* antiperovskite Sm$_{3}$InN, thallium on the indium site, 1 in 8: DFT (PBEsol) ΔE$_{sub}$ 0.09 eV
* C14 NbCo$_{2}$, tantalum on the niobium site, 1 in 12: DFT (r2SCAN) ΔE$_{sub}$ -0.08 eV
* A15 Nb$_{3}$Pt [#223], silicon on the platinum site, 1 in 8: vdW-DF-cx (remark: doubtful: it includes the strain energy of another functional's geometry) ΔE$_{sub}$ -0.36 eV
* MgHg$_{3}$Se$_{2}$Te$_{2}$ [#25], aluminum on the mercury site (next to 2 Se and 2 Te), 1 in 12: BEEF-vdW (remark: doubtful: it includes the strain energy of another functional's geometry) ΔE$_{sub}$ -0.99 eV
* Fr$_{2}$MnCl$_{4}$ [#139], oxygen on the chlorine site (next to 2 Mn), 1 in 16: hybrid DFT (HSE06) (remark: doubtful: it includes the strain energy of another functional's geometry) ΔE$_{sub}$ 1.42 eV
* stibnite Sb$_{2}$S$_{3}$ [#62], carbon on the sulfur site (2-fold site), 1 in 24: DFT (LDA) (remark: doubtful: it includes the strain energy of another functional's geometry) ΔE$_{sub}$ 5.30 eV
* Sr4Bi2Sb [I-42d], Ga substituting for Sb, 1 in 4: DFT (r2SCAN) ΔE$_{sub}$ 1.49 eV
* Mg$_{2}$Si [#62], germanium on the silicon site, 1 in 16: DFT (r2SCAN) ΔE$_{sub}$ -0.43 eV
* CsCl-type RuAl, antimony on the ruthenium site, 1 in 16: DFT (LDA) ΔE$_{sub}$ 1.54 eV
* ScHf$_{2}$Co$_{4}$Si$_{4}$ [#12], niobium on the hafnium site, 1 in 6: DFT (PBEsol) ΔE$_{sub}$ 0.50 eV
* Ni3In [Pm-3m], Be substituting for Ni, 1 in 24: SevenNet-0 (machine-learned potential) ΔE$_{sub}$ -0.11 eV
* MgY2Rh3 [P-3m1], Pd substituting for Rh (next to 4 Mg and 4 Y), 1 in 18: DFT (r2SCAN) ΔE$_{sub}$ -0.23 eV